Cu$_{2}$Te (C2/m)
functional: r2SCAN meta-GGA
magnetic moment: 0.0 μB per atom